Computed values

Cu6 Pt1 in No. 166
functional: GFN1-xTB (tight binding)
volume: 14.5 Å³/atom